Simulation summary

compound  space group  functional  colour CIELAB (L*)  colour CIELAB (a*)  colour CIELAB (b*)  colour CIELAB (C*)
Sr2Ir4AlSi3  P-4m2  r2SCAN  76  6  1  6
Zr2MnFe3  P63/mmc  r2SCAN  81  -1  3  3
Hf5AlSn2  I4/mcm  r2SCAN  73  3  1  3
Zr2CuAs4  P-4m2  r2SCAN  78  0.00  5  5
Pd6Zn5Al  Immm  r2SCAN  79  4  10  11
Y4Ru2Pt  R-3m  r2SCAN  79  2  10  10
L12-ordered Mn3Ir  -  r2SCAN  82  0.00  1  1
Ru2InSn  P4/mmm  r2SCAN  75  -3  11  11